- monoclinic ZrO2 (P21/c), Ga on Zr's site next to Ta on Zr's site, charge +1, spin 1/2, about C1 symmetry, nucleus: O with 3 Zr at 2.04 to 2.19 Å, 2.74 Å from the atom with the most spin: PBEsol on HSE06 geometries (remark: a lower, rearranged state exists) ¹⁷O isotropic hyperfine coupling constant -6.86 MHz, ¹⁷O anisotropic HFCC A_aniso (A∥ = A_iso + 2A_aniso) -12.9 MHz, local spin population from Voronoi analysis 0.083 electrons
- diamond cubic Si (Fd3̄m), Se–Sn defect pair (SeSi–SnSi), global-minimum configuration found for each charge state: HSE06 defect level E(+2/+1) − E_v, hydrostatic strain with ΔV/V₀ = -1.5% 0.581 eV, defect level E(+2/+1) − E_v, hydrostatic strain with ΔV/V₀ = +1.5% 0.592 eV, defect level (+2/+1) above E_v with -2% biaxial strain in the (001) plane, in the energetically preferred orientation 0.459 eV, defect level (+2/+1) above E_v with +2% biaxial strain in the (001) plane, in the energetically preferred orientation 0.405 eV, Fermi level above E_V at which the stable charge state changes between +2 and +1, for the lowest-energy defect orientation at -1% strain under uniaxial stress along [110] 0.500 eV, Fermi level above E_V at which the stable charge state changes between +2 and +1, for the lowest-energy defect orientation at +1% strain under uniaxial stress along [110] 0.534 eV
- Nb GB diffusion in bcc Mo (along the Σ3(111)[11̄0] STGB): r2SCAN (remark: this method missed its lab check) migration barrier of the Nb_Mo–V_Mo complex in the [11̄0] direction 1.49 eV, migration barrier of the Nb_Mo–V_Mo complex in the [112̄] direction 1.49 eV, E_m(Nb_i) along [11̄0], interstitial or interstitialcy 2.04 eV, E_m(Nb_i) along [112̄], interstitial or interstitialcy 2.04 eV
- amorphous In-Ga oxide (In:Ga = 3:1), In atom (bonded to 6 O at 2.07 to 2.50 Å), defect-free, quenched sample 7: r2SCAN (remark: such values missed their lab check, which had only other elements; a learned potential made the glass) C_Q(¹¹⁵In) 255 MHz, EFG asymmetry parameter η 0.50